DFT results

crystal; symmetry; method; result
MgVCl6; R-3; GGA-PBEsol; "near-Fermi-level density of states (DOS, window half-width ≈ 0.2 eV) 0.661 states/eV per atom; spin polarisation of the electronic states near the Fermi level 100 %; largest atomic spin magnetic moment 1.069 μB"
Ca3Y; P4/mmm; optPBE-vdW; "near-Fermi-level density of states (DOS, window half-width ≈ 0.2 eV) 1.864 states/eV per atom; average Fermi velocity 1.656 10⁵ m/s; structural energy difference relative to the P4/nmm form 55.39 meV/atom"